Simulation summary

- SrNd2Ga2O7 (P21/c), (11-1) surface: r²SCAN surface energy σ 0.98 J m⁻²
- (111)-oriented cubic TlIrSm₄ surface (F4̄3m, no. 216): r²SCAN surface energy σ 0.99 J m⁻²
- Sn3Si2O(PO4)6 (R-3), (10-14) surface: r²SCAN surface energy σ 1.48 J m⁻²
- (010)-oriented triclinic In₈CAs₇S₃₁F surface (P1, no. 1): r²SCAN+rVV10 surface energy σ 0.30 J m⁻²
- (011̄2)-oriented rhombohedral Ag₁₆Ba₂Li surface (R3m, no. 160): r²SCAN surface energy σ 0.82 J m⁻²
- (0001)-oriented trigonal Al₄TiC₄ surface (P3̄m1, no. 164): r²SCAN surface energy σ 1.13 J m⁻²
- K3SbS3 (P213), (111) surface: r²SCAN+rVV10 surface energy σ 0.40 J m⁻²
- (100)-oriented tetragonal TaCu₆O₈ surface (I422, no. 97): r²SCAN surface energy σ 0.53 J m⁻²
- (100)-oriented orthorhombic BeZn₂O₃ surface (Imm2, no. 44): r²SCAN surface energy σ 1.04 J m⁻²
- (001)-oriented orthorhombic SnInAgSe₂S₂ surface (Imma, no. 74): r²SCAN+rVV10 surface energy σ 0.47 J m⁻²
- HgZn2BeTe4 (I-42m), (110) surface: r²SCAN+rVV10 surface energy σ 0.42 J m⁻²
- (112)-oriented tetragonal Rh₂KP₂ surface (I4/mmm, no. 139): r²SCAN surface energy σ 0.98 J m⁻²